First-principles data

[PET-OMAD-S (machine-learned potential)] V5Sn (Cmmm): Voigt–Reuss–Hill shear modulus = 71.38 GPa, modulus of elasticity (Hill average) = 187.1 GPa, νH = 0.310, polycrystalline longitudinal sound velocity = 5.960 km/s, transverse wave speed cT in a polycrystalline solid = 3.124 km/s, Debye temperature ΘD from the average sound velocity = 430.3 K
[HSE06] Ti2Pd2In, (100) film, about 11 Å thick (on the ordered crystal's own axes), with Pt for the outermost Pd (remark: doubtful: the cells may be in different spin or electronic states, so their differences needn't come from the stated change): magnetic moment = 0.34 μB per atom
[r²SCAN] ScNb2B4 (Immm): DOS near EF (about ±0.2 eV) = 0.224 states/eV per atom
[r²SCAN] GeSi13C2 (Cm), O_i^{0}, 32-atom cell, from the pure elements: ΔEf = -3.22 eV
[PBEsol] TiNbWAl (F-43m): elastic constant C44 = 83.45 GPa, νH = 0.356, polycrystalline longitudinal sound velocity = 5.378 km/s, transverse wave speed cT in a polycrystalline solid = 2.544 km/s, Debye temperature ΘD from the average sound velocity = 337.6 K
[SOGGA] CuSO4 (copper sulphate), nanosheet: max. atomic spin moment ms = 0.581 μ_B
[MACE-MPA-0 (machine-learned potential)] Sc2NiAs (Amm2), (010) surface, 5.5 Å film: specific surface energy = 1.40 J/m²
[HSE06] Sc2PtPdGa4, (010)-oriented slab, about 8 Å thick (on the ordered crystal's own axes), with Sn for the outermost Ga: theoretical band gap = 0.00 eV
[MACE-MPA-0 (machine-learned potential)] CrCo5 (Cm), (010) surface, 7.4 Å film: specific surface energy = 2.65 J/m²
[PBEsol] RhCoHgAl (F-43m): a-axis lattice constant = 6.112 Å, calculated density = 11.33 g/cm³, mean NN distance = 2.647 Å, mean nearest-neighbour (NN) distance of aluminum for a coordination number of 8 = 2.647 Å
[r²SCAN+D3(BJ)] TiSnTaSe6 (P3m1), Pb substituting for Sn, 1 in 4: substitution energy = 1.22 eV
[r²SCAN] Cs2HfBr5I (I4mm): direction-averaged hole mass mh (harmonic mean) = 0.974 m₀, Voigt–Reuss–Hill shear modulus = 6.12 GPa, modulus of elasticity (Hill average) = 15.45 GPa, elastic constant C11 = 19.82 GPa, elastic constant C12 = 4.85 GPa, elastic constant C13 = 8.04 GPa
[r²SCAN] VTaNbC3 (I4mm), (110) surface plane, 4.4 Å film: WF = 3.41 eV
[LDA] NaCd2GaO4 (I-42m), neutral Na vacancy, 40-atom cell, from the pure elements (remark: doubtful: it includes the strain energy of another functional's geometry): ΔEf = 4.62 eV
[MACE-MPA-0 (machine-learned potential)] LaY3PtCu3 (Pmm2): formation energy from the elements = -0.50 eV atom⁻¹
[HSE06] Ti4VC2N3 (R3m), S_N (site 3 of 3), 1 in 12: DOS near EF (about ±0.4 eV) = 0.294 states/eV per atom
[r²SCAN] MgZnIn4Si2N8 (Amm2): theoretical band gap = 1.38 eV
[r²SCAN] BaMo6Te8 (R-3), v_Te^{0} (4-fold site), 30-atom cell, from the pure elements: ΔEf = 2.82 eV
[PET-OMat-S (machine-learned potential)] Pd6NiCu (P4/mmm), Ir_Ni, 1 in 4: substitution energy = 0.41 eV
[PBEsol] PdSe (palladium(II) selenide) (P4_2/mmc), (101) surface plane, 6.3 Å film (remark: doubtful: this method may have relaxed the cell to another structure than the given one): WF = 4.97 eV
[r²SCAN] Hf5Pd3 (P4/mmm), Ni_Pd (site 1 of 2), 1 in 12: substitution energy = 0.82 eV
[WC] InAl2AsSb2 (Imm2), (010) surface, 12.9 Å film: electron affinity = 4.07 eV
[HSE06] W5Ag2 (C2/m), (100) surface plane, 9.2 Å film: theoretical band gap = 0.00 eV
[r²SCAN] K2NaAg3C6N6 (P-31m), neutral N vacancy, 36-atom cell: total magnetization of the cell = 3 μ_B